Task: estimate the WC result for a W$_{2}$FeB$_{2}$(100) slab in Immm (slab thickness = 11.1 Å) (remark: doubtful: it includes the strain energy of another functional's geometry).
Answer: E$_{surf}$ 4.5 J/m^2

Q: What does PET-OMat-S (machine-learned potential) give for a MoSi2-type HfPd$_{2}$(110) slab (slab thickness = 12.1 Å)?
A: The E$_{surf}$ is 1.4 J/m^2.